1. monoclinic As4MoNb (Cm, No. 8), uniaxial strain ε = +1.2% along [010]: PBEsol atomic volume 18 Å3/atom